Formula; System; Theory; Remark; Result
amorphous-phase Ga2O3; "O atom (bonded to 4 Ga; 3.79 Å from the defect) at interstitial H (charge -1; as H on metal; nearest metals Ga at 1.7 Å, Ga at 1.9 Å, Ga at 2.8 Å, Ga at 3.2 Å and Ga at 3.3 Å)"; HSE06 on r2SCAN geometries; "such values missed their lab check; a learned potential made the glass; usually not the lowest form at this charge"; ¹⁷O quadrupolar coupling constant C_Q -2.33 MHz
amorphous gallium zinc oxide with an atomic Ga:Zn ratio of 5:1; "O atom (neighbours Ga at 1.93 Å (which has 4 O), Ga at 1.95 Å (5 O), Ga at 1.95 Å (3 O), Zn at 2.37 Å (6 O); 2.67 Å from the defect) at an O vacancy (charge 0; the missing O was bonded to 3 Ga; nearest metals Ga at 1.5 Å, Ga at 1.6 Å, Ga at 2.8 Å, Ga at 3.1 Å and Ga at 3.7 Å)"; HSE06 on r2SCAN geometries; "such values missed their lab check; a learned potential made the glass"; "¹⁷O quadrupolar coupling constant C_Q 2.53 MHz; quadrupolar asymmetry parameter ηQ 0.47"
amorphous 1:3:2 indium-gallium-zinc oxide; "O atom (bonded to 1 In, 2 Ga and 1 Zn; 3.80 Å from the defect) at interstitial H (charge +1; as a hydroxyl; nearest metals Ga at 2.4 Å, Ga at 2.5 Å, Ga at 2.5 Å, Zn at 2.6 Å and In at 3.1 Å)"; HSE06 on r2SCAN geometries; "such values missed their lab check; a learned potential made the glass"; ¹⁷O quadrupolar coupling constant C_Q -2.60 MHz
amorphous In-Ga-Zn oxide (In:Ga:Zn = 3:1:1); "O atom (bonded to 3 In and 1 Ga; 3.13 Å from the defect) at interstitial H (charge +1; as a hydroxyl; nearest metals Zn at 2.4 Å, In at 2.6 Å, In at 2.7 Å, In at 2.8 Å and In at 3.4 Å)"; r2SCAN meta-GGA; "such values missed their lab check; a learned potential made the glass"; "¹⁷O quadrupolar coupling constant C_Q 3.30 MHz; quadrupolar asymmetry parameter ηQ 0.46"